formula; space group; method; result
Rb2Ni(H2P2O7)2·2H2O; P-1, triclinic; r2SCAN+U; "effective mass of holes at an angle of 16° to [011] 7.2 m₀; effective mass of holes at an angle of 19° to [01−1] 9.3 m₀"
BaAl2Te4; Cccm, orthorhombic; r2SCAN+rVV10; "b-axis hole effective mass 0.69 m₀; effective mass of holes in the a direction 0.85 m₀; m*h,∥c 1.1 m₀"
Gd(OH)2Cl; P21/m, monoclinic; r2SCAN meta-GGA; "effective mass of holes in the a direction 1.5 m₀; b-axis hole effective mass 2.1 m₀; hole effective mass perpendicular to the ab plane 3.7 m₀"
La3CuCo2O9; P-3c1, trigonal; r2SCAN+U; "ab-plane hole mass 2.6 m₀; m*h,∥c 18 m₀"
FeGeF4; Pmn21; r2SCAN+U; "b-axis hole effective mass 24 m₀; m*h,∥c 25 m₀"
Cs2CeSnS4; P2/m, monoclinic; r2SCAN+rVV10; "mh* (4° from a) 0.51 m₀; b-axis hole effective mass 2.1 m₀; mh* (4° from c*) 4.0 m₀"
C2H4N8O6; P-1, triclinic; r2SCAN+rVV10; "effective mass of holes at an angle of 2° to [110] 4.9 m₀; effective mass of holes at an angle of 13° to [011] 26 m₀"
Ba3La2MoO9; P-3m1, trigonal; r2SCAN meta-GGA; "ab-plane hole mass 1.7 m₀; m*h,∥c 2.1 m₀"
Tl2VCl5; P4/mmm, tetragonal; r2SCAN+U+rVV10; "ab-plane hole mass 6.0 m₀; m*h,∥c 5.5 m₀"
LiCoAsO4; Pnma; r2SCAN+U; "b-axis hole effective mass 2.0 m₀; m*h,∥c 3.8 m₀; effective mass of holes in the a direction 14 m₀"
Cs2Li2CdF6; C2/m; r2SCAN meta-GGA; "m*h,∥c 3.6 m₀; b-axis hole effective mass 6.8 m₀"
ZnMn2GeO6; R3, rhombohedral; r2SCAN+U; "ab-plane hole mass 1.7 m₀; m*h,∥c 1.6 m₀"